Calculated properties

[DFT-r2SCAN] In3PAs2 (space group I-4m2, no. 119): incompressibility = 62 GPa
[PET-OMAD-S (machine-learned potential)] NbTaC2 (space group Pmm2, no. 25): incompressibility = 263 GPa
[DFT (LDA)] rutile SnO2 (space group P42/mnm): incompressibility = 207 GPa [measured: bulk modulus 212.3 GPa (cassiterite (rutile structure), 298 K, adiabatic)]
[PET-OMat-S (machine-learned potential)] Mn2TlS2 (space group I4/mmm) (remark: doubtful: it relaxed to a cell whose proportions differ from the given one's by over 8%): incompressibility = 34 GPa
[SevenNet-l3i5 (machine-learned potential)] Bh PtCo (space group P-6m2, no. 187): incompressibility = 230 GPa
[DFT-PBE] AgKGeF6 (space group F-43m, no. 216): incompressibility = 38 GPa
[rigid-ion Morse (force field)] Ba3ZrSn2O9 (space group P-3m1): incompressibility = 161 GPa
[DFT-PBEsol] PbGe2Si3N8 (space group Pm, no. 6): incompressibility = 141 GPa
[DFT-PBEsol] AlInAsSb (space group Pmm2, no. 25), at the lattice parameters of InGaAsSb: incompressibility = 55 GPa
[SevenNet-l3i5 (machine-learned potential)] Ta3Nb (space group Cmmm, no. 65): incompressibility = 190 GPa
[RPBE+D3] GeSSe (space group P3m1, no. 156): incompressibility = 35 GPa
[DFT-PBEsol] GaInN2 (space group P3m1, no. 156): incompressibility = 153 GPa
[MACE-MPA-0 (machine-learned potential)] HfMg4SiO8 (space group F-43m, no. 216): incompressibility = 149 GPa
[PBE+D3(BJ)] Ga4TeSeS2 (space group P3m1): incompressibility = 32 GPa
[EAM (force field)] Co2Fe5 (space group Fmmm, no. 69): incompressibility = 179 GPa
[DFT-PBEsol] LiAgSe (space group F-43m), on the lattice of LiAgS: incompressibility = 93 GPa